Computed values

MACE-MPA-0 (machine-learned potential) gives Cd1 In2 La3 Mg3 Sc3 in Imm2, no. 44 a mean atomic volume of 27 A^3/atom.
DFT (r2SCAN) gives Al1 La1 Se2 in Pmn2_1, no. 31 a calculated E_gap of 1.4 eV.